Calculated properties

r²SCAN molecular dynamics gives the recoil ejection of V from the surface of bare VN(100) surface (T = 0 K, cell area A = 0.67 nm², outward recoil ⊥ surface, V bound to 5 substrate N atoms, height −0.33 Å relative to the topmost atom) (remark: not checked against measurements; r2SCAN probably overstates the slab's magnetism; the free atom's calculated spin isn't the real one's) a threshold recoil energy of 8.06 eV and a ratio of the threshold recoil energy to the frozen-atom removal energy of 1.00. HSE06 gives an N vacancy with added O near the interface of Al2SiO5 on GaN(0001) (1.5 Å into the GaN from interface 1, the Ga face, (0001), of GaN against Al2SiO5) (remark: one site in one model) a net spin moment (charge state +1) of 0.00 μB, a length of the O atom's shortest bond, to Ga (charge state +1) of 1.986 Å and an intrinsic atomic orbital (IAO) charge of the O atom (charge state +1) of -0.71 e. B3LYP-D4/C-PCM predicts that the intermediate that forms when the F⁻ ion cleaves the Ge–Si bond of an aqueous GeH2(SiH3)-SiH3 cluster representing SiGe (1 further explicit water, etchant at 1 mol/L, direct path with no adduct; at this point: with the bond broken and a new group on the center) has a Ge-Si distance (bond to the leaving group) of 4.533 Å. r²SCAN+rVV10 gives a surface Hf atom (bonded to 3 O and 4 F, and to O of the adsorbate; 2.2 Å below the adsorbate-free surface's top heavy atom) beside intact adsorbed dicobalt hexacarbonyl tert-butylacetylene on fluorinated monoclinic HfO2(-111) surface (18.3 F/nm²) (θ = 0.76 nm⁻²) (remark: the surface is metastable, as it has a lower form; a bond of the surface opens) a shortest bond length Hf-O of 1.95 Å, a longest bond length Hf-O of 2.26 Å, a shortest bond length Hf-F of 2.04 Å, a longest bond length Hf-F of 2.38 Å and a bond length Hf-O (to the adsorbate) of 2.42 Å.